| compound | case | theory | remark | log10 of an upper bound on the rate constant in cm³ molecule⁻¹ s⁻¹ (100 °C, high-pressure limit) | log10 of an upper bound on the rate constant in cm³ molecule⁻¹ s⁻¹ (200 °C, high-pressure limit) | log10 of an upper bound on the rate constant in cm³ molecule⁻¹ s⁻¹ (300 °C, high-pressure limit) | log10 of an upper bound on the rate constant in cm³ molecule⁻¹ s⁻¹ (400 °C, high-pressure limit) |
|---|---|---|---|---|---|---|---|
| the gas-phase insertion Ni(tmeda)Cl2 + SiCl2 → Ni(SiCl3)(tmeda)Cl | tmeda: tetramethylethylenediamine | collision theory for hard spheres 5 Å across | not checked against measurements; no saddle was found, and the real rate may be far lower; may be far slower at low pressure | -9.6 | -9.5 | -9.5 | -9.5 |
| gas-phase reaction Ru(NH₂)₂Cl₂ + NH₃ → Ru(NH₂)₃Cl + HCl | - | collision-limit rate theory on ωB97M-V//ωB97X-D3(BJ) | this method missed its lab check on rates; no saddle was found, and the real rate may be far lower; the pair may be trapped as a complex | -16.1 | -14.7 | -13.8 | -13.1 |